Calculated properties

| crystal | system | method | remark | lowest-energy charge state with the Fermi level at the valence-band maximum of orthorhombic Hf0.5Zr0.5O2 [e] | favoured charge state with the Fermi level at the conduction band edge of orthorhombic Hf0.5Zr0.5O2 [e] |
|---|---|---|---|---|---|
| interstitial O near the interface of orthorhombic Hf0.5Zr0.5O2(100) on amorphous SiO2 | 1.2 Å into the amorphous SiO2 from interface 1, bonded to 1 O + 1 Si at charge +2, bonded to 1 Hf + 1 Si at charge -2 | r²SCAN | one site in one model; shallow levels aren't counted; includes a wider rearrangement of the stack; the defect moves or rebonds away from this site; its depth differs with its charge | 1 | -2 |